Simulation summary

Calculations on Pd on C's site in 3C-SiC [F-43m] (charge +2, no free-carrier scattering, 1e20 defects/cm³) with r²SCAN + T-matrix and Boltzmann transport (remark: this method missed its lab check on dopants that give free carriers; the defect's scattering is probably a little low) yield a mean phonon-defect scattering rate (2 THz) of 5.4 ns⁻¹, a mean phonon-defect scattering rate (3 THz) of 160 ns⁻¹, a mean phonon-defect scattering rate (4 THz) of 18 ns⁻¹, a mean phonon-defect scattering rate (6 THz) of 32 ns⁻¹, a mean phonon-defect scattering rate (8 THz) of 96 ns⁻¹ and a mean phonon-defect scattering rate (12 THz) of 120 ns⁻¹.